Simulation summary

YRhP in I41md / r2SCAN meta-GGA / reflectance at a wavelength of 450 nm: 48 % / reflectance at a wavelength of 550 nm: 53 % / reflectance at a wavelength of 633 nm: 51 % / reflectance at a wavelength of 650 nm: 52 %
ScGaAl in Pnma / r2SCAN meta-GGA / reflectance at a wavelength of 450 nm: 52 % / reflectance at a wavelength of 550 nm: 51 % / reflectance at a wavelength of 633 nm: 53 % / reflectance at a wavelength of 650 nm: 54 %